Q: What does DFT-r2SCAN give for Hf2NbN2 [R-3m]?
A: The ρλ figure of merit for c-axis transport is 7.722 10⁻¹⁶ Ω m².